Computed values

We ran HISS on V_In defect in the interface region of Al2O3 on In0.5Ga0.5As(110) (2.6 Å into the In0.5Ga0.5As from interface 2, the lower (110) face of In0.5Ga0.5As against Al2O3, at a site bonded to 4 As, Fermi level at the VBM of In0.5Ga0.5As, against tetragonal In) (remark: one site in one model; includes a wider rearrangement of the stack; the defect moves or rebonds away from this site; not converged with the cell's size; an unsure charge correction; a hybrid's energy for a metal is a doubtful reference; not checked against measurements) and found that its E_form(q = -1) is 1.64 eV.
When SiN(CH2CH(CH3)(O))(CH3)2* on Ni(111) is calculated with rev-vdW-DF2 (remark: this method missed its lab check), the formation energy w.r.t. CH4(g), H2O(g), NH3(g), SiH4(g) and H2(g) is 2.58 eV.
When SiH3/HfSi(210) (Si termination, lattice parameters b < c < a) is calculated with r2SCAN+rVV10//rev-vdW-DF2 (remark: the same calculation in rev-vdW-DF2 missed its lab check), the energy of formation from SiH4(g) and H2(g) is -1.09 eV.
We ran DFT-HSE06 on Si2N2O/Si(001) interface with a nearby nitrogen vacancy (0.2 Å into the Si from interface 1, at a site bonded to 3 Si, Fermi level at the VBM of Si, against N2 molecules) (remark: one site in one model; the defect moves or rebonds away from this site; not checked against measurements) and found that its E_form(q = +1) is 3.17 eV.